According to PET-OMAD-S (machine-learned potential), orthorhombic ordered W0.5Mo0.5N (Pmma) (remark: doubtful: the cells may differ in a second way, such as a distortion that only some of them made, so their differences needn't come from the stated change) has an energy relative to the Cm order of 11.63 meV/atom.

At the SCAN level, monoclinic GaAl2Sb3 (Cc) (remark: doubtful: it includes the strain energy of another functional's geometry) shows an energy relative to the Cm order of 0.188 meV/atom.

At the MACE-MPA-0+D3(BJ) (machine-learned potential) level, monoclinic ordered MgBr0.5Cl1.5 (Pm) shows an energy relative to the Cm order of -0.285 meV/atom.

According to r2SCAN+D3(BJ), ScAlN2 (R-3m) has an energy relative to the Cm order of -30.84 meV/atom.

At the LDA level, GeSiN2O (P1) (P1 order with 52% unlike pairs) shows an energy relative to the Cm order of 1.463 meV/atom.

According to PBEsol+SOC, triclinic Ge2BiSbTe5 (P1) (P1 ordering, 33% unlike pairs) (remark: doubtful: it includes the strain energy of another functional's geometry) has an energy relative to the Cm order of -3.305 meV/atom.

According to PBE, orthorhombic In3AlP3As (Aem2) (remark: doubtful: it includes the strain energy of another functional's geometry) has an energy relative to the Cm order of 0.025 meV/atom.

At the PBEsol level, trigonal ordered CdS0.5Se0.5 (P3m1) shows an energy relative to the Cm order of 1.576 meV/atom.

According to LDA, monoclinic Pt3Se2Te4 (C2/m) (C2/m ordering, 50% unlike pairs) (remark: doubtful: it includes the strain energy of another functional's geometry) has an energy relative to the Cm order of 5.719 meV/atom.

At the PBEsol level, CdTaVO6 (P-1) (P-1 order with 67% unlike pairs) shows an energy relative to the Cm order of -9.208 meV/atom.

According to PBE, triclinic HfTa2Nb2C5 (P-1) (P-1 ordered phase) (remark: doubtful: it includes the strain energy of another functional's geometry) has an energy relative to the Cm order of -0.887 meV/atom.

According to MS2, GaAl2P3 (Cmc21) (Cmc21 order with 56% unlike pairs) (remark: doubtful: it includes the strain energy of another functional's geometry) has an energy relative to the Cm order of 0.238 meV/atom.

According to r2SCAN, triclinic Ge2Sb2Te5 (GST) (P1) (P1 ordering, 50% unlike pairs) (remark: doubtful: it includes the strain energy of another functional's geometry) has an energy relative to the Cm order of -2.433 meV/atom.

At the PBEsol+D3(BJ) level, triclinic In2GaAlN4 (P1) (P1 ordering, 67% unlike pairs) (remark: doubtful: it includes the strain energy of another functional's geometry) shows an energy relative to the Cm order of -0.035 meV/atom.

At the MACE-MPA-0 (machine-learned potential) level, ZnCd3S4 (Pm) (P1 order with 42% unlike pairs) shows an energy relative to the Cm order of -2.925 meV/atom.

At the PBEsol level, orthorhombic ordered HgS0.5Se0.5 (Pmc2_1) shows an energy relative to the Cm order of -2.369 meV/atom.